compound  symmetry  theory  result
tetragonal Ba₂ZnBi₅  I4mm  r2SCAN+rVV10  states at the Fermi level per eV per atom of its element (Ba 5d) 0.28; states at the Fermi level per eV per atom of its element (Zn 3d) 0.008; states at the Fermi level per eV per atom of its element (Bi 6s) 0.029; states at the Fermi level per eV per atom of its element (Bi 6p) 0.49
tetragonal HfRh₆Sb  P4/mmm  r2SCAN  states at the Fermi level per eV per atom of its element (Hf 5d) 0.25; states at the Fermi level per eV per atom of its element (Rh 4d) 0.55; states at the Fermi level per eV per atom of its element (Sb 5s) 0.018; states at the Fermi level per eV per atom of its element (Sb 5p) 0.16
orthorhombic Sr₂Au₃Bi  Fmmm  r2SCAN  states at the Fermi level per eV per atom of its element (Sr 4d) 0.32; states at the Fermi level per eV per atom of its element (Au 5d) 0.065; states at the Fermi level per eV per atom of its element (Bi 6s) 0.015; states at the Fermi level per eV per atom of its element (Bi 6p) 0.43
tetragonal La₂Ni₃ZnGa₄  P4̄m2  r2SCAN  states at the Fermi level per eV per atom of its element (La 5d) 0.95; states at the Fermi level per eV per atom of its element (La 4f) 0.097; states at the Fermi level per eV per atom of its element (Ni 3d) 0.69; states at the Fermi level per eV per atom of its element (Zn 3d) 0.020; states at the Fermi level per eV per atom of its element (Ga 4s) 0.049; states at the Fermi level per eV per atom of its element (Ga 4p) 0.69
ScPd5Se  P4/mmm  r2SCAN  states at the Fermi level per eV per atom of its element (Sc 3d) 0.35; states at the Fermi level per eV per atom of its element (Pd 4d) 0.38; states at the Fermi level per eV per atom of its element (Se 4p) 0.66
triclinic CuAg₃In  P1̄  r2SCAN  states at the Fermi level per eV per atom of its element (Cu 3d) 0.077; states at the Fermi level per eV per atom of its element (Ag 4d) 0.043; states at the Fermi level per eV per atom of its element (In 5s) 0.082; states at the Fermi level per eV per atom of its element (In 5p) 0.46
orthorhombic Y₂Fe₅Al₅  Pmmm  r2SCAN  states at the Fermi level per eV per atom of its element (Y 4d) 0.57; states at the Fermi level per eV per atom of its element (Fe 3d) 0.61; states at the Fermi level per eV per atom of its element (Al 3p) 0.25
cubic CaMgIn₂  Fm3̄m  r2SCAN  states at the Fermi level per eV per atom of its element (Ca 3d) 0.20; states at the Fermi level per eV per atom of its element (In 5s) 0.091; states at the Fermi level per eV per atom of its element (In 5p) 0.31
trigonal TaV₈W₃  P3m1  r2SCAN  states at the Fermi level per eV per atom of its element (Ta 5d) 0.26; states at the Fermi level per eV per atom of its element (V 3d) 0.54; states at the Fermi level per eV per atom of its element (W 5d) 0.30
orthorhombic La₂Au₃Ga  Pmm2  r2SCAN  states at the Fermi level per eV per atom of its element (La 5d) 0.82; states at the Fermi level per eV per atom of its element (La 4f) 0.12; states at the Fermi level per eV per atom of its element (Au 5d) 0.056; states at the Fermi level per eV per atom of its element (Ga 4s) 0.049; states at the Fermi level per eV per atom of its element (Ga 4p) 0.58
hexagonal Au₂Al₂Sn  P6₃/mmc  r2SCAN  states at the Fermi level per eV per atom of its element (Au 5d) 0.067; states at the Fermi level per eV per atom of its element (Al 3p) 0.26; states at the Fermi level per eV per atom of its element (Sn 5s) 0.044; states at the Fermi level per eV per atom of its element (Sn 5p) 0.28
monoclinic Sr₄Ca₄Co₇FeO₂₄  Cm  r2SCAN+U  states at the Fermi level per eV per atom of its element (Sr 4d) 0.003; states at the Fermi level per eV per atom of its element (Ca 3d) 0.004; states at the Fermi level per eV per atom of its element (Co 3d) 0.10; states at the Fermi level per eV per atom of its element (Fe 3d) 0.090; states at the Fermi level per eV per atom of its element (O 2p) 0.12
monoclinic LaMgZn₁₁  C2/m  r2SCAN  states at the Fermi level per eV per atom of its element (La 5d) 0.57; states at the Fermi level per eV per atom of its element (La 4f) 0.077; states at the Fermi level per eV per atom of its element (Zn 3d) 0.004
VSbO2  C2/m  r2SCAN+U  states at the Fermi level per eV per atom of its element (V 3d) 0.60; states at the Fermi level per eV per atom of its element (Sb 5s) 0.059; states at the Fermi level per eV per atom of its element (Sb 5p) 0.32; states at the Fermi level per eV per atom of its element (O 2p) 0.059
trigonal Mn₃I₇Br  P3m1  r2SCAN+U+rVV10  states at the Fermi level per eV per atom of its element (Mn 3d) 0.28; states at the Fermi level per eV per atom of its element (I 5p) 1.06; states at the Fermi level per eV per atom of its element (Br 4p) 0.17
Sr2Pt3AgSb4  P-4m2  r2SCAN  states at the Fermi level per eV per atom of its element (Sr 4d) 0.22; states at the Fermi level per eV per atom of its element (Pt 5d) 0.26; states at the Fermi level per eV per atom of its element (Ag 4d) 0.065; states at the Fermi level per eV per atom of its element (Sb 5s) 0.047; states at the Fermi level per eV per atom of its element (Sb 5p) 0.37